optB88-vdW//r2SCAN+rVV10 run on amorphous HfO2 surface with an OH density of 6.7 nm⁻², reaction [C2H3O2]* + HfCpCl3 → Cl* + [C2H3O2]Hf(C5H5)Cl2* (HfCpCl3 = trichloro(cyclopentadienyl)hafnium) at a full inhibitor layer of acetic acid (bound by AcOH + OH* → C2H3O2* + H2O; 6.7 per nm²), less one molecule per cell,, 1.19 nm² cell (remark: not checked against measurements; an unconfirmed saddle; one patch of a glass that a learned potential made; other bonds change too) finished: TS energy relative to separated reactants = 0.02 eV, barrier height measured from the adsorbed state = 1.24 eV